{"compound": "clean (0001) surface of cobalt", "system": "surface Co atom (bonded to 9 Co, and to O of the adsorbate; 0.1 Å above the adsorbate-free surface's top heavy atom; one of 2 alike) beside the adsorbed product of the step H2O → OH* + H* (H2O dissociates at a bond to H), coverage 1.19 per nm²", "method": "RPBE ΔSCF on r²SCAN+rVV10 geometries", "remark": "its calibration, in a metal, may not carry over; the product may have lower forms; about the mean of a spin-split line", "Co 2p3/2 BE (vs. E_F, one-point calibration to experiment) [eV]": 778.15}